Computed values

Crystal; Symmetry; Case; Functional; Remark; Result; expt.
tetragonal rutile SnO2; -; Zn(Sn) center, 1 out of 8; mBEEF; -; "net spin magnetisation per cell 1.969 μ_B; maximum local spin moment 0.254 μ_B"; -
La1 O1 P1 Zn1; P4/nmm; (100) facet, 12.0 Å slab; DFT-PBEsol; -; ionization potential (IP) 3.89 eV; -
ordered Hf0.25Zr0.75Sb0.5As0.5; P3m1; Bi(As) center (next to 6 Zr), 1 out of 8; DFT-HSE06; -; energy of substitution 2.54 eV; -
F1 P1 Ru1 Sr1; P4/nmm; (100) facet, 8.0 Å slab; HISS; -; density of states N(E) averaged over approximately E_F ± 0.2 eV 0.229 states/eV per atom; -
Cu2 Hf1 Si2; I4/mmm; (100) facet, 7.4 Å slab; DFT-HSE06; -; work function 4.75 eV; -
CoPt3Ni3; Cm; -; DFT-r2SCAN; -; volume per atom 13.0 Å^3/atom; -
Nb2 Pd9 Zn1; P4/mmm; Pd(Nb)⁰ center, 24 atoms/cell; DFT-PBEsol; doubtful: the average over energy may be far from the value at the Fermi level itself, and can even change the other way; density of states N(E) averaged over approximately E_F ± 0.4 eV 0.673 states/eV per atom; -
Al1 Co1 Rh1 Zn1; F-43m; -; DFT-PBEsol; -; "elastic constant C44 123.0 GPa; ν_VRH 0.289; polycrystalline longitudinal sound velocity 6.174 km s⁻¹; shear sound speed (polycrystalline) 3.363 km s⁻¹; Debye temperature from elastic constants 484.2 K"; -
Cr2 Mg1 O4; I4_1/amd; Cd(Cr) center, 1 out of 8; revTPSS; doubtful: it includes the strain energy of another functional's geometry; energy of substitution 3.59 eV; -
orthorhombic CaVO3; -; Sc(Ca) center, 1 out of 8; DFT-r2SCAN; -; "unit cell dimension a 5.381 Å; lattice parameter b 7.494 Å; lattice constant c 5.272 Å; mean dopant-site bond length (CN = 8) 2.329 Å; atomic volume change ΔΩ/Ω_0 0.591 %"; -
Bi1 O8 Sb1 Sc2; Cmmm; (010) facet, 10.4 Å slab; MS1; -; ionization potential (IP) 7.42 eV; -
N3 Ta1 Zn2; Cmc2_1; -; SCAN+rVV10; doubtful: it includes the strain energy of another functional's geometry; enthalpy of formation -0.71 eV atom⁻¹; -
Ir3PtGe4; Pm; neutral Ge interstitial, 32-atom cell; DFT-PBEsol; -; density of states N(E) averaged over approximately E_F ± 0.4 eV 0.207 states/eV per atom; -
Ag1 Au9 In2; P4/mmm; Ag(i)⁰ center, 24 atoms/cell; DFT-HSE06; doubtful; density of states N(E) averaged over approximately E_F ± 0.4 eV 0.253 states/eV per atom; -
ordered In0.5Al0.5Se; Cc; (010) facet, 4.3 Å slab; DFT-r2SCAN; -; calculated minimum vertical band gap 1.925 eV; -
K2BeO2; P21/c; -; DFT-PBEsol; -; volume per atom 15.8 Å^3/atom; -
Ag2 Cd1 S3 Se1 Si1; Cm; (010) facet, 3.9 Å slab; DFT-PBEsol; -; conduction band minimum below the vacuum level 3.61 eV; -
Ga2AlP2As; Pmm2; neutral Ga vacancy (site 4 of 4), 24-atom cell; DFT-PBEsol; -; "mean outward displacement of first-shell atoms from the defect site -0.111 Å; displacement d_max of the most displaced host atom 0.155 Å"; -
Ag2 Ba1 Hf1 Se4; I222; (001) facet, 12.8 Å slab; DFT-r2SCAN; -; ionization potential (IP) 5.22 eV; -
Sb4 Te7 Y1; P-3m1; Bi(Sb) center (3-fold site), 1 out of 12; HSE06+D3(BJ); -; density of states N(E) averaged over approximately E_F ± 0.4 eV 0.371 states/eV per atom; -
N2 V1 Zr2; C2/m; (001) facet, 11.0 Å slab; r2SCAN+SOC; -; "density of states N(E) averaged over approximately E_F ± 0.2 eV 0.480 states/eV per atom; largest magnitude of the atomic orbital moment μ_L 0.041 μ_B"; -
C5 Hf6 N2 Ti1; Cm; V(Hf)⁰ center (site 6 of 6), 42 atoms per supercell, pure elements as reference; DFT-PBEsol; -; formation energy E_f 6.93 eV; -
Al1 Mg1 Pt6; P4/mmm; -; vdW-DF-cx; -; density of states N(E) averaged over approximately E_F ± 0.4 eV 0.677 states/eV per atom; -
As4 Ca2 Cu1 Mn2 Ni1; I2_12_12_1; -; DFT-PBEsol; -; magnetic moment per atom 0.59 Bohr magnetons per atom; -
KMoPO5Cl; P4/nmm; (100) surface, 12.9 Å film; DFT-PBEsol; -; maximum local spin moment 0.469 μ_B; -
Au1 Co1 F6; P-1; 2D sheet, 2-layer; DFT-HSE06; -; calculated energy band gap 3.37 eV; -
triclinic TlSbS2; -; -; DFT (LDA); -; calculated energy band gap 1.39 eV; band gap 1.67 eV (direct)
Sc3Pd2; P4/mmm; (110) surface, 4.6 Å film; DFT-r2SCAN; -; surface energy γ 1.17 J m-2; -
Al1 Au2 Ba1 Sn1; P4/nmm; Sn(Au)⁰ center (9-fold site), 30 atoms/cell; DFT-r2SCAN; doubtful: a label or description may not fit the structure that was computed; density of states N(E) averaged over approximately E_F ± 0.4 eV 0.466 states/eV per atom; -
Al2 Rh2 Si1; P-3m1; -; HISS; -; volume per atom 14.5 Å^3/atom; -
B1 C4 Cu1 N4; P-43m; F(B) center, 1 out of 4; PBEsol+DMFT; -; "highest long-lived on-site d-electron moment in the paramagnetic (PM) phase 0.007 μ_B; largest instantaneous d-shell moment m_inst 0.358 μ_B"; -
Pd1 Rh7; Fm-3m; Cd(Pd) center, 1 out of 4; DFT-PBEsol; -; density of states N(E) averaged over approximately E_F ± 0.4 eV 1.479 states/eV per atom; -